Simulation summary

| compound | space group | functional | remark | enthalpy of mixing ΔH_mix from the Pa-3 end members PdN2 and PdAs2 [meV atom⁻¹] |
|---|---|---|---|---|
| PdAsN | P2_13, No. 198 | hybrid DFT (HSE06) | doubtful: it includes the strain energy of another functional's geometry | 153.9 |
| Pd4AsN7 | R3, No. 146 | DFT (r2SCAN) | - | 120.7 |